{"compound": "gas-phase abstraction Ru(dmbd)(CO)3 + Cl → Ru(CH3C(CH2)C(CH2)CH2)(CO)3 + HCl", "system": "dmbd: 2,3-dimethylbutadiene", "method": "collision theory for hard spheres 5 Å across", "remark": "not checked against measurements; no saddle was found, and the real rate may be far lower; a second search found a slower path, over a saddle", "upper bound on log10(k∞/cm³ molecule⁻¹ s⁻¹) at 100 °C": -9.4, "upper bound on log10(k∞/cm³ molecule⁻¹ s⁻¹) at 200 °C": -9.4, "upper bound on log10(k∞/cm³ molecule⁻¹ s⁻¹) at 300 °C": -9.3, "upper bound on log10(k∞/cm³ molecule⁻¹ s⁻¹) at 400 °C": -9.3}
{"compound": "free pair of neutral silicon and iodine atoms", "system": "vs. Ecm, classical scattering on the repulsive part of V(r), lowest state found", "method": "scalar-relativistic LDA", "remark": "not checked against measurements", "MTCS at 100 eV [Å²]": 4.32, "MTCS at 300 eV [Å²]": 2.50, "MTCS at 1000 eV [Å²]": 1.27, "MTCS at 3000 eV [Å²]": 0.600}
{"compound": "interstitial Cl in amorphous InGaZnO4", "system": "Fermi level at the conduction band minimum, against ½Cl2", "method": "HISS", "remark": "a learned potential made the glass; not checked against measurements", "root-mean-square deviation of the formation energy from its site average, charge -1 [eV]": 0.49}
{"compound": "free pair of neutral aluminum and rubidium atoms", "system": "interaction energy as a fraction of the bare internuclear repulsion, lowest state identified", "method": "scalar-relativistic r²SCAN", "remark": "not checked against measurements", "screening function at r = 0.2 Å": 0.263, "screening function at r = 0.25 Å": 0.205, "screening function at r = 0.3 Å": 0.160, "screening function at r = 0.35 Å": 0.128, "screening function at r = 0.4 Å": 0.104, "screening function at r = 0.45 Å": 0.0867}
{"compound": "amorphous oxide with a metal composition of In:Ga:Zn = 3:1:1", "system": "In atom (with a share of the trapped electrons; neighbours O at 2.04, 2.15, 2.19 and 2.53 Å; nearest metal Ga at 2.67 Å; 2.87 Å from the defect) at an O vacancy holding one H (charge -1; as H on metal; the missing O was bonded to 3 In and 1 Ga; nearest metals Ga at 1.7 Å, In at 2.4 Å, In at 2.6 Å, In at 2.9 Å and In at 3.4 Å)", "method": "DFT (r2SCAN)", "remark": "not checked against measurements; a learned potential made the glass; it may ionize in a larger cell; metals trap two of the electrons, and in HSE06 such forms are almost never as stable as charge +1; includes a lasting rearrangement of the glass; without the cell's charged background, about 0.2 eV higher per unit of positive charge; with the core hole its sign may differ", "initial-state In 1s core-level shift (CLS) from the mean In binding energy in the defect-free film [eV]": -0.02, "In 1s BE shift (initial state only, same atom, defective minus pristine) [eV]": -0.27}
{"compound": "subsurface interstitial H under the Ru/Si-terminated CsCl-type RuSi(110) surface", "system": "energetically most favourable site up to 2.15 Å into the slab, at 1.4 H atoms per square nanometre", "method": "rev-vdW-DF2", "remark": "this method missed its lab check on pure metals", "E_abs = E(host + H) − E(host) − ½ E(H2, gas) [eV]": 0.86, "energy relative to the H adatom [eV]": 1.10}
{"compound": "pristine Rh(111)", "system": "surface Rh atom (bonded to 9 Rh, and to C and Al of the adsorbate; 0.2 Å above the adsorbate-free surface's top heavy atom) beside intact adsorbed AlMe2Cl, surface coverage 1.01 nm⁻²", "method": "r²SCAN on r²SCAN+rVV10 geometries", "remark": "partly dissociated, with a bond stretched by over 18%; at best metastable, as a reacted form is lower", "initial-state Bader charge of Rh (no core hole) [e]": -0.24, "QTAIM charge of Rh in the presence of the core hole, including the hole's charge [e]": -0.30}
{"compound": "pristine Al(111)", "system": "Cl atom (bonded to Al of the surface) of reacted HCl (split into Cl (on Al) and H (on Al)), surface coverage 0.91 nm⁻²", "method": "r²SCAN ΔSCF on r²SCAN+rVV10 geometries", "remark": "its lab check passed, but had no case like this; other products may be lower", "Cl 2p3/2 core-level binding energy relative to EF (calibrated against one experimental peak) [eV]": 198.08}
{"compound": "ZrB2", "space_group": "P6/mmm, #191", "system": "AlB2-type, (11-20)[0001] shear, other stress components relaxed", "method": "DFT (r2SCAN)", "remark": "this method missed its lab check; in r2SCAN an instability sets in before the peak", "τ_ideal (true shear stress, first peak) [GPa]": 48.6, "theoretical strength as a fraction of the shear modulus (τth/μ)": 0.189}
{"compound": "the reaction Hf(N(CH3)2)N* → Hf(N(CH3)2)* + N* on Hf/N-terminated HfN(100)", "method": "RPBE//rev-vdW-DF2", "remark": "the program warned about an electronic state; the saddle has no imaginary mode on a rigid slab; the top lies below the separated reactants or products", "intrinsic activation energy of the surface step, from the adsorbed reactant [eV]": 2.65}
{"compound": "splitting of chemisorbed AlH3Cl into adsorbed AlH2Cl and a hydrogen adatom on Al-terminated RuAl(100)", "method": "harmonic transition-state theory on r²SCAN+rVV10//rev-vdW-DF2", "remark": "the same calculation in rev-vdW-DF2 missed its lab check on barriers", "log10 k_fwd (s⁻¹) at 200 °C": 2.5, "log10 k_fwd (s⁻¹) at 300 °C": 4.5, "log10 k_fwd (s⁻¹) at 400 °C": 5.9, "log10 kb (s⁻¹ per site, unit coverages) at 300 °C": 9.5}
{"compound": "free pair of neutral bromine and palladium atoms", "system": "interaction energy as a fraction of the bare internuclear repulsion, lowest state identified", "method": "scalar-relativistic r²SCAN", "remark": "not checked against measurements", "screening function at r = 2.2 Å": -0.000261}
{"compound": "TiAl2", "space_group": "Cmmm, #65", "system": "Ti antisite on the Al site (TiAl), Al(4j), setting with a < b", "method": "RPBE + defect scattering theory", "remark": "not checked against measurements", "direction-averaged residual resistivity per atomic percent in the dilute limit [μΩ cm per at.%]": 50.8}
{"compound": "wurtzite BeO with 50% Zn on the cation sublattice", "system": "cell and ions relaxed to zero stress, one Be24Zn24O48 SQS cell, single ferroelectric domain", "method": "DFT (PBEsol)", "remark": "not checked against measurements", "piezoelectric tensor component d33 [pm/V]": 5.9, "piezoelectric tensor component d31 [pm/V]": -2.8, "piezoelectric tensor component d15 [pm/V]": -4.4, "d33,f piezo coefficient of a clamped thin film (c-axis direction) [pm/V]": 3.75}
{"compound": "polar-oriented GaN with Si3N4 overlayers", "system": "Ga atom (bonded to 3 N at 1.86 to 1.88 Å; 0.0 Å from the defect's centre; 1.1 Å into the GaN from the interface at the Ga face (0001) of GaN) at a Ga dangling bond (backed by three N) (charge +1; 1.1 Å into the GaN from the interface at the Ga face (0001) of GaN) in a stack", "method": "r²SCAN ΔSCF on HSE06 geometries", "remark": "atoms' shifts narrowly missed their lab check; one small model of the interface", "Ga 2p BE shift vs. the same atom without the defect [eV]": 1.30}
{"compound": "bare Ru(0001) vs. methylated a-SiO2 as a SiOCH model (2.8 nm⁻² Si-CH3, 1.4 nm⁻² OH)", "system": "initial uptake of bis(ethylcyclopentadienyl)ruthenium after the inhibitor 1,3-dimethylimidazol-2-ylidene (100 Pa; a layer with a one-molecule gap in each cell wherever it stays), p_precursor = 10 Pa", "method": "transition-state theory on optB88-vdW//r²SCAN+rVV10 (no better than guessing on published processes)", "remark": "r2SCAN+rVV10 missed its lab check on sticking probabilities; first steps on ideal surfaces, not a film's selectivity; one patch of a glass that a learned potential made; the limits are for a further step that takes 1 s or no time; the slab may have a lower form; this approach missed its lab check on selectivity; uptake on Ru(0001) is rough; uptake on SiOCH may be too high", "lower limit of log_10[R_uptake(Ru(0001))/R_uptake(SiOCH)] at 150 °C": 9.9, "upper end of the range of log10(rate on Ru(0001) / rate on SiOCH) for uptake at 150 °C": 13.6}
{"compound": "substrate-free film of 6 cation layers cut parallel to (0001) from a wurtzite-type AlN crystal (P63mc)", "system": "2 by 2 cell, the positive face taking up 2 Cl⁻ and the negative face the same number of H⁺ for every 33 Å²", "method": "r²SCAN+rVV10", "remark": "not checked against measurements", "mean M–(μ_3-N) bond distance on the face with negative bound charge [Å]": 1.79, "mean net atomic charge from Bader analysis for nitrogen bonded to 3 cations on the face at the negative end of the polarisation [e]": -2.36, "d_avg(NH–cation) for 3-fold coordination at the negative polar surface [Å]": 1.89, "mean Bader charge of μ_3-NH on the face at the negative end of the polarization [e]": -1.63}
{"compound": "polar Pca2₁ phase of Hf0.5Zr0.5O2 with 6.25 cat.% La and compensating vacancies on 1.56% of O sites", "system": "polar-phase (111) in-plane lattice, ε∥ = +2%, this phase in its lowest-energy epitaxial orientation, single quasirandom Hf15Zr15La2O63 supercell", "method": "r²SCAN+rVV10", "effective coordination number of lanthanum": 6.6, "average first-shell bond length of La [Å]": 2.411, "effective coordination number of hafnium": 6.6, "average first-shell bond length of Hf [Å]": 2.142, "effective coordination number of zirconium": 6.4, "average first-shell bond length of Zr [Å]": 2.148}
{"compound": "NbC", "space_group": "Fm-3m, #225", "system": "H bound to the Nb vacancy", "method": "RPBE on rescaled r²SCAN geometries", "remark": "not checked against measurements", "base-10 logarithm of the number of vacancies per host atom needed to bind half of the hydrogen atoms at 100 °C": -26.2, "base-10 logarithm of the number of vacancies per host atom needed to bind half of the hydrogen atoms at 400 °C": -14.8, "base-10 logarithm of the number of vacancies per host atom needed to bind half of the hydrogen atoms at 800 °C": -9.5}
{"compound": "unsupported (100) nanosheet comprising 6 cationic layers of antipolar Pbca-ZrO2", "system": "2 adsorbed H2O per face per 27 Å² surface unit cell, indices based on a 10.1 × 5.3 × 5.1 Å unit cell", "method": "one-shot HSE06 on r²SCAN+rVV10 orbitals and geometries", "remark": "not checked against measurements; sensitive to the arrangement of H", "ionisation potential shift relative to the clean slab (measured from the bulk valence band maximum, averaged over the two faces) [eV]": -0.44}
{"compound": "extra Na atom in borosilicate glass with four B to 15 Si", "system": "charge state q = +1, arithmetic mean over cells", "method": "DD-PBE0 on r²SCAN geometries", "remark": "not checked against measurements; the glass is a bond-switching model", "ΔE‡ for 10 Å migration from the lowest-energy site [eV]": 0.47}
{"compound": "gaseous Mo2Cl10 in the saturated vapor over solid Mo2Cl10", "system": "molecular solid crystallizing in Pnma with 4 formula units in the primitive cell", "method": "rev-vdW-DF2", "remark": "this method missed its lab check on differences between like compounds; melting and decomposition are ignored; the crystal's vibrations may need more k-points; the crystal's electronic state is unsure; this functional's sublimation energies depend on the pseudopotentials", "mole fraction at the temperature giving a vapor pressure of 1 Torr": 1.9e-05}
{"compound": "initially clean Cu(111) after adsorption of 27.3 F atoms per nm²", "system": "removal of one surface atom as Cu(g), lateral cell area of 0.66 nm²", "method": "r²SCAN+rVV10", "remark": "not checked against measurements; a rebuilt layer, which a real surface needn't reach; an upper bound", "E_removal (easiest site found, any ligands from the surface) [eV]": 4.19}
{"compound": "Ru_5/MgO(100) (clean surface)", "system": "unreacted adsorbed state", "method": "r²SCAN+rVV10", "remark": "this method missed its lab check; the flat form isn't level", "energy of the heaped or upright form less the flat-lying form [eV]": -1.97}
{"compound": "gaseous NBr2⁺", "system": "singlet, cation of: nitrogen dibromide", "method": "ωB97X-D3(BJ)", "harmonic wavenumber of normal mode 1 of 3 in order of increasing frequency [1/cm]": 203, "harmonic wavenumber of normal mode 2 of 3 in order of increasing frequency [1/cm]": 658, "harmonic wavenumber of normal mode 3 of 3 in order of increasing frequency [1/cm]": 855}
{"compound": "free pair of neutral beryllium and krypton atoms", "system": "most stable electronic state found within the spin-unrestricted approach", "method": "scalar-relativistic r²SCAN", "2M_S at R = 0.8 Å": 0.00, "2M_S at R = 0.9 Å": 0.00, "2M_S at R = 1 Å": 0.00, "2M_S at R = 1.1 Å": 0.00, "2M_S at R = 1.2 Å": 0.00, "2M_S at R = 1.3 Å": 0.00}
{"compound": "bare monoclinic HfO2(001)", "system": "C atom (bonded to O and 2 C, and to O of the surface) of intact adsorbed acetylacetone (enol), coverage 0.95 per nm²", "method": "HSE06 ΔSCF on r²SCAN+rVV10 geometries", "remark": "its lab check passed, but had no case like this; the surface is metastable, as it has a lower form; at best metastable, as a reacted form is lower; a bond of the surface opens", "binding energy Eb of the carbon 1s level with respect to the vacuum level of the surface without adsorbates (calibrated to one measured line) [eV]": 293.74}
{"compound": "AP-stacked bilayer HfSe2 along the sliding path from AbC AcB to AbC BaC", "system": "under -4% biaxial strain, stacking listed bottom to top, anions in uppercase", "method": "rev-vdW-DF2", "remark": "not checked against measurements", "fixed lattice constant (a = (1 + ε)a_monolayer at the applied strain ε) [Å]": 3.585, "monolayer 2D elastic constant C11 [N/m]": 82.9, "monolayer 2D elastic constant C12 [N/m]": 21.7}
{"compound": "splitting of Rh(CH2CHCH)(CO)2* into Rh(CO)2* + CH2CHCH* on the mixed aluminum/rhodium-terminated RhAl(110) surface", "method": "r²SCAN+rVV10//rev-vdW-DF2", "remark": "this method puts whole depositions too far uphill", "energy change of the surface reaction, each species adsorbed on its own [eV]": 0.11}
{"compound": "reactant complex of the gas-phase oxidative addition Rh(C2H4)(acac) + SiH2Cl2 → RhH(SiHCl2)(C2H4)(acac)", "system": "singlet; acac: acetylacetonate", "method": "PW6B95-D3(BJ)//ωB97X-D3(BJ)", "remark": "not checked against measurements", "relative enthalpy at 298 K (vs. separated reactants) [kJ/mol]": -79.6}
{"compound": "methylated amorphous SiO2 (a model of SiOCH), with 2.8 Si-CH3 and 1.4 OH per nm²", "system": "reaction [C8H17O3P]H* + RuO4 → [C8H17O3P]ORuO2(OH)* at a full inhibitor layer of octylphosphonic acid (bound by OctPO3H2 + OH* → PC8H18O3* + H2O; 0.7 per nm²), 1.45 nm² cell, gas at 10 Pa", "method": "transition-state theory on r²SCAN+rVV10", "remark": "not checked against measurements; one patch of a glass that a learned potential made; the slab may have a lower form; with estimated vibrations", "Arrhenius activation energy of the reaction from the adsorbed state at 250 °C [eV]": 0.96, "log10(ν / s⁻¹) of the reaction out of the adsorbed state at 250 °C": 12.3, "log10 k_fwd (k_fwd in s⁻¹, adsorbed reactant) at 250 °C": 3.0, "log10 of the rate constant of the reverse reaction in s⁻¹ at 250 °C": -5.0, "log10 of the fraction of impinging molecules that react at 250 °C": -8.5}
{"compound": "free pair of neutral krypton and ruthenium atoms", "system": "most stable electronic state found, E = 0 for the dissociated atoms", "method": "scalar-relativistic LDA", "remark": "not checked against measurements", "pair interaction energy at an interatomic distance of 0.3 Å [eV]": 9703.9, "pair interaction energy at an interatomic distance of 0.4 Å [eV]": 4590.7, "pair interaction energy at an interatomic distance of 0.45 Å [eV]": 3285.0, "pair interaction energy at an interatomic distance of 0.5 Å [eV]": 2338.7, "pair interaction energy at an interatomic distance of 0.6 Å [eV]": 1277.8, "pair interaction energy at an interatomic distance of 0.7 Å [eV]": 760.5}